Relaxed structures from a DFT study of these cases:
- the reaction Ti* + Htfac(g) → Ti(tfac)* + H* (on O) (tfac = trifluoroacetylacetonate) at a top Ti atom (originally bonded to 5 O) on bare anatase TiO2(101)
- a top Ti atom (originally bonded to 5 O) carrying 1 tfac (the surface has 1 H on its O atoms; tfac = trifluoroacetylacetonate) on bare anatase TiO2(101)

They can include metastable forms and reference structures, such as a clean host or a free molecule. Learned potentials proposed many of the starting structures, and made any amorphous part.

A slab (C5F3H5O130Ti64), relaxed in r2SCAN+rVV10 with the first 48 atoms held:
207
Lattice="12.7285 0 0 -3.7716 12.1569 0 0 0 32.5" pbc="T T F"
O 11.499 0.903 6
O 6.255 2.423 6
O 1.01 3.942 6
O 8.494 5.462 6
O 3.249 6.982 6
O -1.995 8.501 6
O 5.488 10.021 6
O 0.244 11.54 6
O 8.688 0.63 6.66
O 3.443 2.15 6.66
O 10.927 3.67 6.66
O 5.682 5.189 6.66
O 0.438 6.709 6.66
O 7.922 8.229 6.66
O 2.677 9.748 6.66
O -2.568 11.268 6.66
Ti 2.732 0.33 6.878
Ti 10.216 1.849 6.878
Ti 4.971 3.369 6.878
Ti -0.273 4.889 6.878
Ti 7.211 6.408 6.878
Ti 1.966 7.928 6.878
Ti 9.45 9.448 6.878
Ti 4.205 10.967 6.878
Ti 12.449 0.203 7.408
O 1.151 1.494 7.402
Ti 7.205 1.722 7.408
O 8.635 3.014 7.402
Ti 1.96 3.242 7.408
O 3.39 4.533 7.402
Ti 9.444 4.762 7.408
O -1.854 6.053 7.402
Ti 4.199 6.281 7.408
O 5.63 7.573 7.402
Ti -1.045 7.801 7.408
O 0.385 9.092 7.402
Ti 6.439 9.32 7.408
O 7.869 10.612 7.402
Ti 1.194 10.84 7.408
O 2.624 12.132 7.402
O 10.98 1.286 8.378
O 5.735 2.806 8.378
O 0.491 4.326 8.378
O 7.974 5.845 8.378
O 2.73 7.365 8.378
O -2.515 8.884 8.378
O 4.969 10.404 8.378
O -0.276 11.924 8.378
O 2.302 2.99 9.448
O 9.787 4.505 9.447
O 4.539 6.028 9.449
O -0.698 7.551 9.449
O 6.777 9.07 9.446
O -3.708 12.111 9.448
O 7.553 1.465 9.464
O 1.544 10.585 9.463
Ti 11.382 0.987 10.321
Ti 6.153 2.492 10.32
Ti 0.897 4.027 10.321
Ti 8.373 5.539 10.32
Ti 3.135 7.07 10.322
Ti -2.105 8.593 10.321
Ti 5.361 10.116 10.305
Ti 0.149 11.616 10.319
O 4.703 1.222 10.383
O -0.549 2.746 10.378
O 6.938 4.259 10.382
O 1.691 5.788 10.379
O 9.177 7.303 10.375
O 3.932 8.826 10.384
O -1.307 10.344 10.381
O 6.17 11.862 10.385
O 2.375 0.595 10.926
O 9.858 2.11 10.945
O 4.611 3.631 10.923
O -0.634 5.154 10.93
O 6.85 6.668 10.921
O 1.61 8.192 10.945
O 9.093 9.713 10.916
O 3.85 11.229 10.946
Ti 8.436 0.82 11.034
Ti 3.186 2.338 10.986
Ti 10.67 3.862 10.985
Ti 5.419 5.37 10.986
Ti 0.178 6.899 10.987
Ti 7.677 8.409 10.969
Ti 2.424 9.933 11.037
Ti -2.818 11.465 10.984
O 12.237 0.358 11.844
O 1.749 3.4 11.842
O 9.231 4.912 11.84
O 3.991 6.443 11.845
O -1.255 7.96 11.843
O 6.221 9.483 11.842
O 6.995 1.874 11.856
O 0.987 10.996 11.855
O 7.998 8.175 12.925
O -2.496 11.207 12.949
O 8.769 0.56 13
O 3.52 2.096 12.951
O 11.008 3.611 12.955
O 5.752 5.129 12.951
O 0.517 6.65 12.954
O 2.77 9.694 12.999
Ti 6.522 9.264 13.739
Ti 12.569 0.114 13.804
Ti 7.35 1.604 13.82
Ti 2.089 3.15 13.808
Ti 9.559 4.648 13.806
Ti 4.323 6.198 13.805
Ti -0.906 7.722 13.81
Ti 1.351 10.735 13.817
O 5.906 0.335 13.88
O 0.654 1.861 13.866
O 8.141 3.366 13.872
O 2.896 4.901 13.869
O 10.387 6.41 13.852
O 5.132 7.948 13.888
O -0.102 9.458 13.868
O 7.364 10.982 13.887
O 11.065 1.23 14.428
O 5.813 2.745 14.416
O 0.573 4.266 14.424
O 8.052 5.777 14.385
O 2.811 7.303 14.425
Ti 8.883 7.515 14.411
O -2.426 8.82 14.418
O -0.197 11.868 14.407
Ti 4.376 1.461 14.474
Ti -0.868 2.987 14.478
Ti 6.603 4.487 14.472
Ti 1.371 6.021 14.476
O 5.063 10.338 14.501
Ti -1.624 10.594 14.469
Ti 3.619 9.044 14.609
Ti 5.868 12.102 14.604
O 2.962 2.503 15.343
O 10.436 4.014 15.349
O 5.208 5.548 15.344
O -0.037 7.074 15.348
O 7.457 8.583 15.291
O -3.043 11.626 15.34
O 8.191 0.995 15.385
O 2.182 10.116 15.383
O 4.767 1.169 16.42
O -0.479 2.705 16.432
O 7.012 4.215 16.42
O 1.756 5.734 16.424
O 9.207 7.21 16.388
O -1.232 10.305 16.415
O 3.925 8.715 16.507
O 6.277 11.912 16.51
Ti 7.645 8.443 17.157
O -1.175 5.552 17.346
Ti 8.551 0.727 17.406
O 1.868 0.977 17.386
Ti 3.305 2.261 17.385
O 9.347 2.51 17.433
Ti 10.77 3.755 17.393
O 4.101 4.009 17.374
Ti 5.531 5.327 17.375
Ti 0.305 6.841 17.392
O 6.38 7.038 17.399
O 1.084 8.564 17.422
Ti 2.546 9.847 17.401
O 8.593 10.089 17.372
Ti -2.735 11.384 17.369
O 3.343 11.602 17.42
O 6.197 9.507 17.719
Ti 10.038 6.645 17.827
Ti 5.528 0.609 17.922
Ti 0.299 2.139 17.927
Ti 7.744 3.651 17.926
Ti 2.527 5.165 17.916
Ti -0.487 9.749 17.919
O 12.317 0.335 18.143
O 7.044 1.846 18.139
O 4.047 6.375 18.14
O -1.218 7.906 18.137
Ti 4.774 8.216 18.147
O 1.029 10.957 18.143
Ti 7.01 11.259 18.136
O 1.823 3.351 18.159
O 9.286 4.905 18.159
O 4.249 1.567 18.799
O 11.737 3.103 18.801
O 6.473 4.613 18.803
O 1.227 6.11 18.796
O 8.758 7.773 18.828
O -1.807 10.649 18.794
O 9.433 0.068 18.868
O 3.432 9.199 18.865
H 9.121 8.536 19.299
O 5.656 8.082 19.918
O 7.43 10.428 19.922
H 6.116 5.81 21.109
C 6.167 7.916 21.054
C 7.541 10.006 21.103
C 7.018 8.858 21.677
F -2.961 10.457 21.727
F 8.408 12.144 21.653
C 5.828 6.641 21.759
H 4.745 6.584 21.885
C 8.501 10.851 21.964
H 6.317 6.549 22.726
H 7.312 8.652 22.695
F 8.277 10.721 23.28

A slab (C5F3H5O130Ti64), relaxed in r2SCAN+rVV10 with the first 48 atoms held:
207
Lattice="12.7285 0 0 -3.7716 12.1569 0 0 0 32.5" pbc="T T F"
O 11.499 0.903 6
O 6.255 2.423 6
O 1.01 3.942 6
O 8.494 5.462 6
O 3.249 6.982 6
O -1.995 8.501 6
O 5.488 10.021 6
O 0.244 11.54 6
O 8.688 0.63 6.66
O 3.443 2.15 6.66
O 10.927 3.67 6.66
O 5.682 5.189 6.66
O 0.438 6.709 6.66
O 7.922 8.229 6.66
O 2.677 9.748 6.66
O -2.568 11.268 6.66
Ti 2.732 0.33 6.878
Ti 10.216 1.849 6.878
Ti 4.971 3.369 6.878
Ti -0.273 4.889 6.878
Ti 7.211 6.408 6.878
Ti 1.966 7.928 6.878
Ti 9.45 9.448 6.878
Ti 4.205 10.967 6.878
Ti 12.449 0.203 7.408
O 1.151 1.494 7.402
Ti 7.205 1.722 7.408
O 8.635 3.014 7.402
Ti 1.96 3.242 7.408
O 3.39 4.533 7.402
Ti 9.444 4.762 7.408
O -1.854 6.053 7.402
Ti 4.199 6.281 7.408
O 5.63 7.573 7.402
Ti -1.045 7.801 7.408
O 0.385 9.092 7.402
Ti 6.439 9.32 7.408
O 7.869 10.612 7.402
Ti 1.194 10.84 7.408
O 2.624 12.132 7.402
O 10.98 1.286 8.378
O 5.735 2.806 8.378
O 0.491 4.326 8.378
O 7.974 5.845 8.378
O 2.73 7.365 8.378
O -2.515 8.884 8.378
O 4.969 10.404 8.378
O -0.276 11.924 8.378
O 2.301 2.991 9.447
O 9.788 4.505 9.449
O 4.538 6.028 9.448
O -0.698 7.55 9.449
O 6.777 9.073 9.447
O -3.708 12.112 9.448
O 7.553 1.464 9.463
O 1.545 10.584 9.464
Ti 11.382 0.988 10.32
Ti 6.155 2.494 10.32
Ti 0.893 4.027 10.32
Ti 8.377 5.542 10.32
Ti 3.132 7.066 10.321
Ti -2.107 8.591 10.32
Ti 5.37 10.113 10.317
Ti 0.141 11.622 10.311
O 4.704 1.22 10.384
O -0.551 2.747 10.378
O 6.938 4.26 10.381
O 1.69 5.787 10.378
O 9.178 7.304 10.378
O 3.929 8.826 10.381
O -1.306 10.345 10.381
O 6.169 11.863 10.384
O 2.377 0.594 10.921
O 9.857 2.111 10.946
O 4.612 3.631 10.922
O -0.634 5.154 10.934
O 6.85 6.67 10.915
O 1.61 8.192 10.948
O 9.093 9.715 10.915
Ti 8.436 0.818 11.034
Ti 3.187 2.342 10.985
Ti 10.667 3.861 10.992
Ti 5.422 5.372 10.983
Ti 0.177 6.9 10.991
Ti 7.67 8.413 10.976
Ti 2.431 9.929 11.023
O 3.849 11.228 10.951
Ti -2.821 11.463 10.986
O 12.235 0.357 11.842
O 1.748 3.399 11.84
O 9.23 4.913 11.841
O 3.99 6.444 11.844
O -1.251 7.964 11.842
O 6.217 9.479 11.846
O 6.996 1.875 11.855
O 0.989 10.994 11.854
O 3.517 2.096 12.948
O 5.755 5.136 12.946
O 7.996 8.176 12.92
O -2.493 11.215 12.947
O 8.767 0.557 13
O 11.005 3.611 12.96
O 0.517 6.653 12.959
O 2.771 9.689 13.01
Ti 12.568 0.118 13.802
Ti 7.352 1.608 13.818
Ti 2.08 3.149 13.805
Ti 9.568 4.661 13.811
Ti 4.313 6.186 13.802
O 10.391 6.411 13.848
Ti -0.912 7.719 13.811
Ti 6.549 9.252 13.781
Ti 1.327 10.753 13.776
O 5.902 0.337 13.875
O 0.649 1.863 13.863
O 8.143 3.368 13.872
O 2.889 4.902 13.864
O 5.119 7.949 13.897
O -0.096 9.461 13.876
O 7.362 10.982 13.887
O 11.062 1.231 14.431
O 5.812 2.748 14.408
O 0.569 4.266 14.422
O 8.055 5.782 14.39
O 2.807 7.3 14.439
Ti 8.87 7.528 14.422
O -2.43 8.83 14.388
O -0.196 11.87 14.406
Ti 4.376 1.47 14.472
Ti -0.874 2.985 14.491
Ti 6.612 4.489 14.462
Ti 1.36 6.021 14.488
O 5.064 10.331 14.526
Ti -1.631 10.593 14.472
Ti 3.634 9.03 14.588
Ti 5.865 12.096 14.605
O 2.958 2.505 15.339
O 5.199 5.537 15.335
O 7.458 8.563 15.289
O -3.042 11.633 15.334
O 8.183 0.989 15.383
O 10.438 4.027 15.354
O -0.047 7.072 15.353
O 2.178 10.139 15.387
O 4.767 1.18 16.418
O -0.479 2.714 16.435
O 7.008 4.218 16.408
O 1.741 5.727 16.43
O 9.255 7.262 16.37
O -1.249 10.292 16.416
O 3.875 8.717 16.548
O 6.275 11.919 16.508
Ti 7.77 8.412 17.25
Ti 2.464 9.907 17.271
O 8.592 10.105 17.349
Ti 8.56 0.748 17.403
O 1.859 0.985 17.366
Ti 3.281 2.252 17.383
O 9.342 2.508 17.426
Ti 10.777 3.802 17.402
O 4.092 4 17.359
Ti 5.496 5.281 17.358
O -1.156 5.544 17.392
Ti 0.272 6.827 17.4
O 6.303 7.062 17.367
O 1.075 8.58 17.414
Ti -2.735 11.398 17.372
O 3.327 11.611 17.423
O 6.216 9.5 17.725
Ti 5.53 0.639 17.922
Ti 0.277 2.144 17.937
Ti 7.759 3.665 17.913
Ti 2.51 5.171 17.927
Ti 9.964 6.724 17.906
Ti -0.512 9.741 17.929
O 12.311 0.338 18.142
O 7.042 1.855 18.146
O 9.281 4.895 18.146
O 4.038 6.358 18.139
Ti 4.892 8.157 18.06
O 1.03 10.963 18.138
Ti 7.003 11.246 18.128
O 1.819 3.348 18.17
O -1.217 7.919 18.151
O 8.665 7.681 18.724
O 4.232 1.567 18.799
O 11.726 3.104 18.81
O 6.462 4.614 18.785
O 1.228 6.126 18.806
O -1.793 10.698 18.793
O 9.415 0.05 18.863
O 3.416 9.24 18.899
H 3.571 9.727 19.712
O 5.557 8.125 19.92
O 7.417 10.444 19.932
H 6.187 5.698 20.83
C 6.267 7.799 20.921
C 7.792 9.789 20.93
F -3.423 11.6 21.25
C 7.299 8.594 21.444
C 5.952 6.484 21.556
F -2.659 9.597 21.583
H 4.879 6.423 21.75
C 8.992 10.39 21.701
H 7.798 8.218 22.326
H 6.509 6.317 22.474
F 8.716 10.494 23.016

A slab (C5F3H5O130Ti64), relaxed in r2SCAN+rVV10 with the first 48 atoms held:
207
Lattice="12.7285 0 0 -3.7716 12.1569 0 0 0 32.5" pbc="T T F"
O 11.499 0.903 6
O 6.255 2.423 6
O 1.01 3.942 6
O 8.494 5.462 6
O 3.249 6.982 6
O -1.995 8.501 6
O 5.488 10.021 6
O 0.244 11.54 6
O 8.688 0.63 6.66
O 3.443 2.15 6.66
O 10.927 3.67 6.66
O 5.682 5.189 6.66
O 0.438 6.709 6.66
O 7.922 8.229 6.66
O 2.677 9.748 6.66
O -2.568 11.268 6.66
Ti 2.732 0.33 6.878
Ti 10.216 1.849 6.878
Ti 4.971 3.369 6.878
Ti -0.273 4.889 6.878
Ti 7.211 6.408 6.878
Ti 1.966 7.928 6.878
Ti 9.45 9.448 6.878
Ti 4.205 10.967 6.878
Ti 12.449 0.203 7.408
O 1.151 1.494 7.402
Ti 7.205 1.722 7.408
O 8.635 3.014 7.402
Ti 1.96 3.242 7.408
O 3.39 4.533 7.402
Ti 9.444 4.762 7.408
O -1.854 6.053 7.402
Ti 4.199 6.281 7.408
O 5.63 7.573 7.402
Ti -1.045 7.801 7.408
O 0.385 9.092 7.402
Ti 6.439 9.32 7.408
O 7.869 10.612 7.402
Ti 1.194 10.84 7.408
O 2.624 12.132 7.402
O 10.98 1.286 8.378
O 5.735 2.806 8.378
O 0.491 4.326 8.378
O 7.974 5.845 8.378
O 2.73 7.365 8.378
O -2.515 8.884 8.378
O 4.969 10.404 8.378
O -0.276 11.924 8.378
O 7.548 1.467 9.449
O 2.301 2.99 9.449
O 9.79 4.509 9.449
O 4.539 6.032 9.448
O 6.782 9.072 9.449
O -3.709 12.108 9.449
O -0.695 7.547 9.459
O 1.542 10.583 9.461
Ti 11.385 0.987 10.322
Ti 6.135 2.503 10.321
Ti 0.897 4.029 10.321
Ti 8.38 5.547 10.321
Ti 3.13 7.069 10.319
Ti -2.089 8.581 10.319
Ti 5.363 10.11 10.31
Ti 0.144 11.613 10.319
O 4.698 1.222 10.38
O -0.549 2.747 10.379
O 6.938 4.263 10.378
O 1.694 5.785 10.383
O 9.18 7.306 10.378
O 3.933 8.824 10.385
O -1.308 10.34 10.383
O 6.168 11.862 10.379
O 2.372 0.593 10.923
O 9.856 2.114 10.934
O 4.612 3.631 10.922
O -0.63 5.153 10.939
O 6.854 6.674 10.918
O 1.61 8.19 10.944
O 9.094 9.712 10.929
O 3.848 11.228 10.941
Ti 8.428 0.824 10.99
Ti 3.181 2.333 10.987
Ti 10.669 3.861 10.988
Ti 5.429 5.375 10.98
Ti 0.185 6.893 11.024
Ti 7.679 8.418 10.976
Ti 2.422 9.933 11.031
Ti -2.823 11.459 10.987
O 12.236 0.356 11.843
O 6.991 1.873 11.843
O 1.75 3.401 11.845
O 9.236 4.923 11.843
O 3.984 6.44 11.848
O -1.252 7.953 11.849
O 6.223 9.474 11.843
O 0.986 10.996 11.853
O 3.518 2.092 12.949
O 5.764 5.137 12.93
O 8.765 0.571 12.959
O 11.009 3.613 12.955
O 0.531 6.65 12.99
O 7.994 8.17 12.951
O 2.757 9.678 12.994
O -2.488 11.219 12.953
Ti 12.576 0.106 13.811
Ti 7.323 1.619 13.811
Ti 2.085 3.152 13.807
O 8.15 3.37 13.85
Ti 9.573 4.662 13.811
Ti 4.307 6.198 13.79
Ti -0.879 7.704 13.813
Ti 6.529 9.246 13.755
Ti 1.341 10.729 13.817
O 5.906 0.329 13.873
O 0.656 1.856 13.871
O 2.894 4.901 13.893
O 10.386 6.42 13.871
O 5.128 7.941 13.887
O -0.106 9.457 13.869
O 7.369 10.973 13.866
O 11.06 1.225 14.413
O 5.816 2.741 14.392
O 0.57 4.261 14.427
Ti 6.627 4.492 14.438
O 8.069 5.784 14.424
Ti 8.891 7.539 14.445
O -2.433 8.831 14.399
O 5.051 10.347 14.424
O -0.197 11.863 14.418
Ti 4.368 1.452 14.473
Ti -0.866 2.98 14.479
O 2.823 7.293 14.495
Ti -1.632 10.583 14.475
Ti 5.848 12.108 14.485
Ti 1.379 6.006 14.589
Ti 3.618 9.051 14.596
O 2.961 2.494 15.339
O 10.441 4.017 15.349
O 5.229 5.533 15.306
O 7.433 8.59 15.343
O -3.06 11.604 15.349
O 8.204 0.982 15.357
O -0.051 7.086 15.369
O 2.172 10.106 15.377
O 4.777 1.177 16.416
O -0.49 2.68 16.424
O 6.999 4.185 16.384
O 9.272 7.311 16.425
O -1.24 10.282 16.424
O 6.259 11.831 16.428
O 1.681 5.684 16.502
O 4.02 8.855 16.493
Ti 7.663 8.382 17.224
Ti 5.488 5.296 17.282
Ti 8.529 0.732 17.4
O 1.857 0.955 17.372
Ti 3.287 2.26 17.377
O 9.347 2.483 17.4
Ti 10.754 3.742 17.392
O 4.106 3.987 17.379
O -1.175 5.541 17.368
Ti 0.339 6.806 17.404
O 6.364 7.047 17.387
O 1.092 8.559 17.42
Ti 2.551 9.852 17.402
O 8.601 10.058 17.432
Ti -2.707 11.366 17.394
O 3.341 11.611 17.421
O 3.977 6.436 17.736
Ti 5.517 0.617 17.924
Ti 0.291 2.129 17.921
Ti 7.736 3.669 17.911
Ti 10.091 6.667 17.852
Ti -0.47 9.735 17.924
Ti 7.016 11.265 17.926
O 7.056 1.838 18.149
O 1.801 3.327 18.127
O 9.29 4.879 18.138
Ti 2.559 5.156 18.119
Ti 4.751 8.162 18.106
O 6.295 9.443 18.081
O 1.036 10.957 18.138
O 12.313 0.302 18.159
O -1.231 7.912 18.17
O 6.478 4.651 18.749
O 9.49 0.026 18.81
O 4.23 1.555 18.794
O 11.722 3.078 18.796
O -1.753 10.681 18.806
O 1.203 6.156 18.857
O 8.622 7.522 18.874
O 3.418 9.172 18.855
H 7.994 6.948 19.335
O 3.398 5.031 19.937
O 5.131 7.43 19.943
C 3.316 5.419 21.133
C 4.654 7.535 21.112
H 4.528 9.616 21.33
F 1.373 4.105 21.431
C 3.843 6.557 21.725
H 6.073 8.948 21.825
C 4.995 8.781 21.863
C 2.53 4.433 22.018
F 3.246 3.309 22.176
H 3.593 6.716 22.763
H 4.651 8.77 22.894
F 2.251 4.915 23.238

A slab (C5F3H5O130Ti64), relaxed in r2SCAN+rVV10 with the first 48 atoms held:
207
Lattice="12.7285 0 0 -3.7716 12.1569 0 0 0 32.5" pbc="T T F"
O 11.499 0.903 6
O 6.255 2.423 6
O 1.01 3.942 6
O 8.494 5.462 6
O 3.249 6.982 6
O -1.995 8.501 6
O 5.488 10.021 6
O 0.244 11.54 6
O 8.688 0.63 6.66
O 3.443 2.15 6.66
O 10.927 3.67 6.66
O 5.682 5.189 6.66
O 0.438 6.709 6.66
O 7.922 8.229 6.66
O 2.677 9.748 6.66
O -2.568 11.268 6.66
Ti 2.732 0.33 6.878
Ti 10.216 1.849 6.878
Ti 4.971 3.369 6.878
Ti -0.273 4.889 6.878
Ti 7.211 6.408 6.878
Ti 1.966 7.928 6.878
Ti 9.45 9.448 6.878
Ti 4.205 10.967 6.878
Ti 12.449 0.203 7.408
O 1.151 1.494 7.402
Ti 7.205 1.722 7.408
O 8.635 3.014 7.402
Ti 1.96 3.242 7.408
O 3.39 4.533 7.402
Ti 9.444 4.762 7.408
O -1.854 6.053 7.402
Ti 4.199 6.281 7.408
O 5.63 7.573 7.402
Ti -1.045 7.801 7.408
O 0.385 9.092 7.402
Ti 6.439 9.32 7.408
O 7.869 10.612 7.402
Ti 1.194 10.84 7.408
O 2.624 12.132 7.402
O 10.98 1.286 8.378
O 5.735 2.806 8.378
O 0.491 4.326 8.378
O 7.974 5.845 8.378
O 2.73 7.365 8.378
O -2.515 8.884 8.378
O 4.969 10.404 8.378
O -0.276 11.924 8.378
O 7.548 1.467 9.449
O 2.303 2.989 9.448
O 9.788 4.509 9.449
O 4.54 6.029 9.449
O -3.707 12.108 9.449
O -0.699 7.549 9.451
O 6.782 9.071 9.451
O 1.543 10.584 9.464
Ti 11.386 0.987 10.321
Ti 6.138 2.504 10.321
Ti 0.896 4.027 10.321
Ti 8.38 5.548 10.321
Ti 3.132 7.067 10.32
Ti -2.108 8.588 10.323
Ti 5.374 10.106 10.322
Ti 0.145 11.613 10.312
O 4.7 1.22 10.381
O -0.548 2.746 10.378
O 6.937 4.264 10.38
O 1.693 5.785 10.381
O 9.177 7.305 10.379
O 3.932 8.823 10.384
O -1.307 10.342 10.382
O 6.172 11.862 10.38
O 2.374 0.593 10.925
O 9.857 2.113 10.932
O 4.612 3.63 10.925
O -0.631 5.153 10.934
O 6.852 6.673 10.924
O 1.61 8.191 10.941
O 9.093 9.713 10.928
O 3.849 11.229 10.939
Ti 8.43 0.822 10.988
Ti 3.182 2.334 10.985
Ti 10.668 3.861 10.987
Ti 5.426 5.376 10.983
Ti 0.178 6.9 10.991
Ti 7.666 8.419 10.987
Ti 2.434 9.928 11.031
Ti -2.82 11.462 10.987
O 12.243 0.359 11.843
O 6.994 1.874 11.843
O 1.75 3.394 11.842
O 9.235 4.92 11.843
O 3.991 6.445 11.847
O -1.255 7.957 11.845
O 6.223 9.472 11.848
O 0.988 10.993 11.856
O 5.761 5.133 12.943
O 8.001 8.171 12.949
O 8.766 0.565 12.956
O 3.522 2.088 12.951
O 11.005 3.61 12.954
O 0.523 6.656 12.96
O 2.769 9.681 13
O -2.485 11.209 12.955
Ti 12.582 0.109 13.809
Ti 7.33 1.622 13.81
Ti 2.087 3.144 13.807
Ti 9.574 4.669 13.809
Ti 4.318 6.19 13.799
Ti -0.913 7.712 13.815
Ti 6.567 9.235 13.807
Ti 1.341 10.73 13.785
O 5.907 0.327 13.877
O 0.66 1.856 13.869
O 8.145 3.374 13.858
O 2.893 4.9 13.862
O 10.387 6.415 13.868
O 5.137 7.936 13.903
O -0.101 9.456 13.872
O 7.375 10.977 13.864
O 11.066 1.226 14.414
O 5.818 2.739 14.406
O 0.571 4.262 14.41
O 8.059 5.784 14.408
O -2.427 8.824 14.416
O -0.192 11.861 14.422
Ti 4.372 1.452 14.476
Ti -0.87 2.983 14.479
Ti 6.622 4.492 14.456
Ti 1.369 6.017 14.484
O 2.822 7.297 14.464
Ti 8.862 7.541 14.468
O 5.061 10.339 14.455
Ti -1.626 10.586 14.482
Ti 5.853 12.104 14.481
Ti 3.651 9.033 14.605
O 8.211 0.987 15.348
O 2.964 2.498 15.343
O 10.448 4.021 15.348
O 5.204 5.526 15.33
O 7.458 8.588 15.339
O -3.041 11.618 15.348
O -0.04 7.069 15.355
O 2.178 10.101 15.377
O 4.779 1.175 16.424
O -0.471 2.689 16.426
O 7.014 4.21 16.399
O 1.728 5.691 16.42
O 9.25 7.245 16.416
O -1.236 10.276 16.433
O 6.263 11.84 16.424
O 3.99 8.804 16.533
Ti 5.505 5.301 17.332
Ti 2.497 9.875 17.298
Ti 8.541 0.743 17.39
O 1.87 0.959 17.378
Ti 3.298 2.242 17.389
O 9.344 2.494 17.387
Ti 10.777 3.771 17.393
O 4.104 3.989 17.373
O -1.149 5.522 17.393
Ti 0.282 6.804 17.395
O 6.315 7.074 17.366
Ti 7.775 8.353 17.363
O 1.106 8.557 17.421
O 8.597 10.088 17.381
Ti -2.701 11.37 17.391
O 3.336 11.618 17.38
Ti 5.537 0.615 17.925
Ti 0.289 2.129 17.929
Ti 7.756 3.662 17.911
Ti 2.518 5.148 17.912
Ti 9.998 6.689 17.924
Ti -0.48 9.721 17.941
Ti 7.017 11.268 17.922
O 4.014 6.378 18.041
O -1.195 7.899 18.149
Ti 4.856 8.168 18.15
O 6.311 9.46 18.112
O 1.042 10.954 18.124
O 12.321 0.308 18.161
O 7.062 1.838 18.152
O 1.821 3.327 18.158
O 9.292 4.868 18.153
O 9.491 0.042 18.798
O 4.245 1.554 18.803
O 11.726 3.073 18.8
O 6.461 4.619 18.764
O 1.236 6.095 18.796
O 8.701 7.634 18.786
O -1.762 10.675 18.809
O 3.412 9.263 18.871
H 2.995 8.847 19.729
O 5.186 7.732 20.008
H 7.015 6.087 20.664
O 2.273 8.14 20.729
C 5.035 6.82 20.9
C 2.555 7.037 21.222
C 3.798 6.381 21.361
C 6.301 6.267 21.467
F 0.199 6.81 21.542
F 1.375 4.991 21.621
C 1.373 6.305 21.906
H 6.132 5.36 22.041
H 3.803 5.511 22.005
H 6.731 7.027 22.126
F 1.478 6.423 23.246
